bare Cu(100), surface Cu atom (bonded to 8 Cu, and to C of the adsorbate; 0.1 Å above the adsorbate-free surface's top heavy atom) beside intact adsorbed acetylacetone (enol), coverage 0.99 per nm² by PBEsol ΔSCF on r2SCAN+rVV10 geometries (remark: its lab check passed, but had no case like this) → BE(Cu 2p3/2) relative to the Fermi edge with single-line experimental calibration 932.82 eV, Cu 2p3/2 binding energy shift relative to the substrate peak 0.01 eV
rutile SnO2 (P42/mnm), Hg on Sn's site, charge -1, spin 1/2, about C2h symmetry, nucleus: Hg with 6 O at 2.14 to 2.31 Å, part of the defect and with the most spin by r2SCAN on HSE06 geometries → spin-up minus spin-down electron count in the atom's Voronoi cell 0.273 electrons